Simulation summary

Formula & Space group & System & Functional & Remark & Result \\
\hline
HfSnS₂Te₂ & P3m1 & +2% uniaxial deformation along [112̄0] & DFT (LDA) & - & density of states N(E) averaged over approximately EF ± 0.2 eV 0.234 states/eV per atom \\
Y₃ScCu₄ & P4/mmm & - & hybrid DFT (HSE06) & - & density of states N(E) averaged over approximately EF ± 0.2 eV 0.491 states/eV per atom \\
Zr2MoAu & Fm-3m & - & DFT (PBEsol) & - & density of states N(E) averaged over approximately EF ± 0.2 eV 0.787 states/eV per atom; Fermi velocity averaged over the Fermi surface 4.060 10⁵ m/s \\
Ni₅Ag₃ & Cmmm & - & DFT (PBEsol) & - & density of states N(E) averaged over approximately EF ± 0.2 eV 1.338 states/eV per atom; DOS spin polarization near EF -67.16 %; G_Hill 63.07 GPa; VRH Young's modulus 168.9 GPa; highest spin magnetic moment among all atomic sites 0.508 Bohr magnetons; Poisson's ratio (Hill) 0.339 \\
Pd₇In & I4/mmm & - & MS-B86bl & - & density of states N(E) averaged over approximately EF ± 0.2 eV 1.219 states/eV per atom \\
InAl₂Sn & Fm3̄m & lattice parameters set to InGa₂Sn values & DFT (LDA) & doubtful & density of states N(E) averaged over approximately EF ± 0.2 eV 0.439 states/eV per atom; Fermi velocity averaged over the Fermi surface 12.14 10⁵ m/s \\
Ba₂Li₂CoO₂Se₂ & I4/mmm & - & mBEEF & - & density of states N(E) averaged over approximately EF ± 0.2 eV 0.240 states/eV per atom; DOS spin polarization near EF -75.77 %; highest spin magnetic moment among all atomic sites 2.101 Bohr magnetons \\
Y₂NiPtC & P4/mmm & - & DFT (PBEsol) & - & density of states N(E) averaged over approximately EF ± 0.2 eV 0.456 states/eV per atom; G_Hill 59.85 GPa; VRH Young's modulus 155.9 GPa; elastic stiffness coefficient c11 233.1 GPa; elastic stiffness coefficient c12 64.25 GPa; elastic stiffness coefficient c13 66.58 GPa \\